First-principles data

- calcium hafnium oxide Ca2HfO4 [Pbam], (100) face, 8.5 Å film: HISS IP 7.10 eV